{"formula": "Sc2BC2", "sg": "I4/mmm", "case": "Ti substituting for Sc, 1 in 10", "xc": "LDA", "DOS within ~0.4 eV of E_F [states/eV per atom]": 0.356}
{"formula": "C40 VSi2 (0001)", "case": "6.4 Å slab", "xc": "PBEsol", "DOS within ~0.2 eV of E_F [states/eV per atom]": 0.690, "spin polarization ratio near the Fermi energy [%]": -0.79, "max. atomic spin moment m_s [Bohr magnetons]": 1.232}
{"formula": "Ta2C", "case": "slab cut parallel to the (10-10) plane, ≈8 Å thick, Ta → Nb substitution at the outermost Ta sites", "xc": "r²SCAN", "electron work function [eV]": 3.28}
{"formula": "ordered GaP0.5As0.5", "sg": "P2", "case": "neutral vacant gallium site (Va_{Ga}) (site 4 of 4), supercell size: 32 atoms, reference: pure elements", "xc": "SevenNet-l3i5 (machine-learned potential)", "formation energy E_f [eV]": 2.59}
{"formula": "In2GaAlN4 (11-20)", "sg": "P3m1", "case": "5.1 Å slab", "xc": "PBE", "valence band maximum below the vacuum level [eV]": 5.17}
{"formula": "Ta2NbN3", "sg": "Ima2", "case": "(010) surface, 4.5 Å film", "xc": "LDA", "DOS within ~0.2 eV of E_F [states/eV per atom]": 0.879}
{"formula": "HfTiO4", "sg": "P21", "case": "(001) surface, 15.1 Å film", "xc": "PBE", "valence band maximum below the vacuum level [eV]": 4.36}
{"formula": "Mo5B2Si", "sg": "Fmmm", "case": "indium-for-silicon substitution (In_{Si}), 1 out of 4", "xc": "PBE", "remark": "doubtful: it includes the strain energy of another functional's geometry", "energy of substitution [eV]": 3.43}
{"formula": "In2TeSe", "sg": "R3m", "case": "sheet, 3 layers", "xc": "revPBE+D3", "remark": "doubtful", "E_vac − E_CBM [eV]": 3.96}
{"formula": "Ta2O5", "sg": "Pbam", "case": "molybdenum-for-tantalum substitution (Mo_{Ta}), 1 out of 8", "xc": "HSE06", "calculated maximum gap around the Fermi energy [eV]": 2.119, "calculated ε(lowest unoccupied) − ε(highest occupied) [eV]": 1.589, "total magnetization of the cell [Bohr magnetons]": 1, "max. atomic spin moment m_s [Bohr magnetons]": 0.775, "measured": "undoped Ta2O5 (phase not stated): band gap 4.2 eV (300 K)"}
{"formula": "ordered Ga0.5Al0.5P (100)", "sg": "Pmn2_1", "case": "3.8 Å slab", "xc": "MACE-MPA-0+D3(BJ) (machine-learned potential)", "surface energy per unit area [J/m²]": 0.93}
{"formula": "IrPdGe", "sg": "P4/nmm", "case": "silicon-for-germanium substitution (Si_{Ge}), 1 out of 8", "xc": "r²SCAN", "unit-cell parameter a [Å]": 3.893, "c [Å]": 6.219, "mean dopant-site bond length (CN = 5) [Å]": 2.386, "ΔV/V (per-atom volumes) [%]": -0.493}
{"formula": "LiI (110)", "sg": "Fm-3m", "case": "6.4 Å slab", "xc": "PBE", "valence band maximum below the vacuum level [eV]": 5.54, "measured": "LiI (Fm-3m): ionisation energy 7.3 eV (photoemission threshold)"}
{"formula": "In2SeS", "sg": "Pm", "case": "sheet, 2 layers", "xc": "HSE06@PBE", "calculated VBM–CBM gap [eV]": 1.93}
{"formula": "Ga3As2Sb (010)", "sg": "Imm2", "case": "12.6 Å slab", "xc": "LDA", "E_vac − E_CBM [eV]": 4.23}
{"formula": "GaAl2As2Sb (11-20)", "sg": "P3m1", "case": "8.3 Å slab", "xc": "LDA", "valence band maximum below the vacuum level [eV]": 5.21}
{"formula": "Ta2CS2", "case": "ultrathin sheet", "xc": "rev-vdW-DF2", "electron work function [eV]": 5.69}
{"formula": "TiNbO4 (100)", "sg": "I-4m2", "case": "5.9 Å slab", "xc": "PBEsol", "net magnetic moment μ [Bohr magnetons per atom]": 0.02}
{"formula": "GaP", "case": "neutral gallium on the phosphorus site (Ga_{P}), 32-atom simulation cell", "xc": "RPBE", "remark": "doubtful: the moment doesn't fit the electron count, so bands are partly filled on this k-mesh", "calculated maximum gap around the Fermi energy [eV]": 1.025, "calculated ε(lowest unoccupied) − ε(highest occupied) [eV]": 0.000, "measured": "undoped GaP (cubic, F-43m): band gap 2.26 eV (300 K)"}
{"formula": "WHf2MoS5Se3", "sg": "Pm", "xc": "PBE+D3(BJ)", "average distance d_avg from Mo to the 6 nearest atoms [Å]": 2.478, "average distance d_avg from Hf to the 6 nearest atoms [Å]": 2.577}
{"formula": "MgCd5O6", "sg": "C2", "xc": "PBEsol", "ρ [g/cm³]": 6.106, "average nearest-neighbor distance [Å]": 2.103, "unit-cell parameter a [Å]": 11.12, "lattice constant b [Å]": 4.990, "c [Å]": 7.043, "β (conventional cell) [°]": 108.2}
{"formula": "Zr2Ti2NbN5 (010)", "sg": "Immm", "case": "6.6 Å slab", "xc": "PBEsol", "surface energy per unit area [J/m²]": 1.46}
{"formula": "ScGe (001)", "sg": "Cmcm", "case": "11.2 Å slab", "xc": "PET-OMat-S (machine-learned potential)", "surface energy per unit area [J/m²]": 1.16}
{"formula": "ordered GeS0.25Te0.75", "sg": "Cm", "xc": "r²SCAN", "unit-cell parameter a [Å]": 11.98, "lattice constant b [Å]": 8.111, "c [Å]": 4.413, "β (conventional cell) [°]": 95.17}
{"formula": "ordered Ge0.4Si0.6 (001)", "sg": "C2/m", "case": "10.6 Å thick hydrogen-passivated film", "xc": "LDA", "valence band maximum below the vacuum level [eV]": 4.77}
{"formula": "Sr2LaTaAs4 (100)", "sg": "C2/m", "case": "21.4 Å slab", "xc": "PBE", "surface energy per unit area [J/m²]": 1.07}
{"formula": "FeCo3PdNi3", "sg": "P-4m2", "xc": "PW91", "net magnetic moment μ [Bohr magnetons per atom]": 1.20}
{"formula": "Ti4PdPt3Sn4", "sg": "P-43m", "xc": "r²SCAN", "hole effective mass (harmonic mean over directions) [mₑ]": 0.734}
{"formula": "NaLaTi2O6", "sg": "I-42m", "case": "lithium-for-sodium substitution (Li_{Na}), 1 out of 4", "xc": "PBEsol+U", "calculated maximum gap around the Fermi energy [eV]": 2.332, "calculated ε(lowest unoccupied) − ε(highest occupied) [eV]": 2.332}
{"formula": "NbW3S5Se3", "sg": "Cm", "xc": "GFN1-xTB (tight binding)", "DOS within ~0.4 eV of E_F [states/eV per atom]": 0.301}
{"formula": "VTaC2 (10-10)", "sg": "R-3m", "case": "3.6 Å slab", "xc": "PBE", "electron work function [eV]": 3.94}
{"formula": "half-Heusler ZrCoSb", "sg": "F-43m", "case": "Sn substituting for Sb, 1 in 8", "xc": "PBEsol", "remark": "doubtful", "total magnetization of the cell [Bohr magnetons]": 0.265, "max. atomic spin moment m_s [Bohr magnetons]": 0.023}